Computed values

| Crystal | Space group | Method | G_Hill [GPa] | Young's modulus (Voigt–Reuss–Hill average) [GPa] | C11 [GPa] | C12 [GPa] | C13 [GPa] | C33 [GPa] |
|---|---|---|---|---|---|---|---|---|
| ScInAlN3 | #156 | PET-MAD-S 1.6 (machine-learned potential) | 134.0 | 333.8 | 418.7 | 140.4 | 95.83 | 462.9 |